Computed values

[HSE06 on r2SCAN geometries] amorphous oxide with a metal composition of In:Ga:Zn = 2:3:1, In atom (neighbours O at 2.06, 2.17, 2.18, 2.27, 2.30 and 2.45 Å; nearest metal Zn at 2.99 Å; 5.89 Å from the defect) at an O vacancy (charge +1; the missing O was bonded to 2 In and 1 Ga; nearest metals In at 2.3 Å, In at 2.4 Å, Ga at 2.9 Å, In at 3.0 Å and Zn at 3.4 Å) (remark: a learned potential made the glass; it may ionize in a larger cell; this form is never the stable one in HSE06): s contribution to the local spin moment in the PAW sphere = 0.006 electrons, atomic p spin population (PAW sphere) = 0.001 electrons, local d spin magnetization in the PAW sphere = 0.000 electrons